Simulation summary

Na$_2$ThSb$_2$ (P$\bar{3}$m1), temperature: 300, grain: 50; r2SCAN+rVV10; highest-to-lowest directional ratio of lattice thermal conductivity κ$_l$ at 300 K obtained by solving the BTE with r2SCAN force constants: 1.63; lattice contribution to the thermal conductivity at 300 K (directional average, single isotope per element, r2SCAN + BTE): 3.62 W/m-K; relative coherence contribution to the lattice thermal conductivity at 300 K (BTE, r2SCAN): 1 %; four-phonon scattering rate of heat-carrying phonons normalized to their total rate at 300 K (Boltzmann equation, r2SCAN functional): 7 %; κ$_L$/κ$_L$,bulk for 50 nm grains at 300 K (r2SCAN+vdW): 47 %
α-Na2S2 (P-62m); r2SCAN; highest-to-lowest directional ratio of lattice thermal conductivity κ$_l$ at 300 K obtained by solving the BTE with r2SCAN force constants: 1.00; smallest principal value of the lattice thermal conductivity tensor at 300 K from the Boltzmann transport equation with r²SCAN: 1.89 W/m-K; mean phonon Γ/ω at 300 K (r2SCAN BTE): 6.0 %; lattice thermal conductivity along the most conductive direction at 300 K (BTE, r2SCAN): 1.90 W/m-K; r2SCAN BTE mean free path Λ$_{50}$ at 50% thermal conductivity accumulation at 300 K: 7.8 nm; lattice contribution to the thermal conductivity at 300 K (directional average, single isotope per element, r2SCAN + BTE): 1.90 W/m-K
Na$_2$Zn(CO$_3$)$_2$ (R$\bar{3}$); r2SCAN; highest-to-lowest directional ratio of lattice thermal conductivity κ$_l$ at 300 K obtained by solving the BTE with r2SCAN force constants: 1.14; smallest principal value of the lattice thermal conductivity tensor at 300 K from the Boltzmann transport equation with r²SCAN: 2.40 W/m-K; mean phonon Γ/ω at 300 K (r2SCAN BTE): 4.5 %; lattice thermal conductivity along the most conductive direction at 300 K (BTE, r2SCAN): 2.72 W/m-K; r2SCAN BTE mean free path Λ$_{50}$ at 50% thermal conductivity accumulation at 300 K: 7.8 nm; lattice contribution to the thermal conductivity at 300 K (directional average, single isotope per element, r2SCAN + BTE): 2.63 W/m-K
LaLuAl$_2$O$_6$ (P2$_1$/m), temperature: 300; r2SCAN; highest-to-lowest directional ratio of lattice thermal conductivity κ$_l$ at 300 K obtained by solving the BTE with r2SCAN force constants: 1.19; relative coherence contribution to the lattice thermal conductivity at 300 K (BTE, r2SCAN): 11 %; four-phonon scattering rate of heat-carrying phonons normalized to their total rate at 300 K (Boltzmann equation, r2SCAN functional): 8 %
AlTaO4 (P2/c), temperature: 300, grain: 20; r2SCAN; highest-to-lowest directional ratio of lattice thermal conductivity κ$_l$ at 300 K obtained by solving the BTE with r2SCAN force constants: 1.71; relative coherence contribution to the lattice thermal conductivity at 300 K (BTE, r2SCAN): 4 %; four-phonon scattering rate of heat-carrying phonons normalized to their total rate at 300 K (Boltzmann equation, r2SCAN functional): 3 %
ThNiSn (F-43m); r2SCAN; highest-to-lowest directional ratio of lattice thermal conductivity κ$_l$ at 300 K obtained by solving the BTE with r2SCAN force constants: 1.00; smallest principal value of the lattice thermal conductivity tensor at 300 K from the Boltzmann transport equation with r²SCAN: 6.50 W/m-K; mean phonon Γ/ω at 300 K (r2SCAN BTE): 1.2 %; lattice thermal conductivity along the most conductive direction at 300 K (BTE, r2SCAN): 6.50 W/m-K; r2SCAN BTE mean free path Λ$_{50}$ at 50% thermal conductivity accumulation at 300 K: 28.5 nm; lattice contribution to the thermal conductivity at 300 K (directional average, single isotope per element, r2SCAN + BTE): 6.59 W/m-K
YBO$_2$Se (Cmc2$_1$); r2SCAN; highest-to-lowest directional ratio of lattice thermal conductivity κ$_l$ at 300 K obtained by solving the BTE with r2SCAN force constants: 4.38; smallest principal value of the lattice thermal conductivity tensor at 300 K from the Boltzmann transport equation with r²SCAN: 1.47 W/m-K; mean phonon Γ/ω (r2SCAN, 300 K): 6.2 %; lattice thermal conductivity along the most conductive direction at 300 K (BTE, r2SCAN): 6.42 W/m-K; r2SCAN BTE mean free path Λ$_{50}$ at 50% thermal conductivity accumulation at 300 K: 13.5 nm; lattice contribution to the thermal conductivity at 300 K (directional average, single isotope per element, r2SCAN + BTE): 3.75 W/m-K